{"compound": "ML GeSe (structure type: SnS)", "system": "at +4% strain along the armchair axis with the other axis held, in a form with the polar displacement turned along the zigzag axis, on the polar form's lattice", "method": "DFT (LDA)", "remark": "not checked against measurements", "energy relative to the polar form [meV per 4-atom cell]": 78.06}
{"compound": "single layer of SnS-type SnS", "system": "at +4% biaxial strain, in a form with no polar shift, on the polar form's lattice", "method": "DFT (LDA)", "remark": "not checked against measurements", "energy relative to the polar form [meV per 4-atom cell]": 32.92}
{"compound": "an SnS-type monolayer of SnTe", "system": "at -1% biaxial strain, in a form with no polar shift, on the polar form's lattice", "method": "DFT (r2SCAN)", "remark": "not checked against measurements", "energy relative to the polar form [meV per 4-atom cell]": 22.53}
{"compound": "ML SnSe (structure type: SnS)", "system": "at +2% biaxial strain, in a form with no polar shift, on the polar form's lattice", "method": "DFT (LDA)", "remark": "not checked against measurements", "energy relative to the polar form [meV per 4-atom cell]": 5.83}
{"compound": "ML GeS (structure type: SnS)", "system": "at +4% biaxial strain, in a form with no polar shift, on the polar form's lattice", "method": "HSE06 on r²SCAN+rVV10 geometries", "remark": "not checked against measurements", "energy relative to the polar form [meV per 4-atom cell]": 988.32}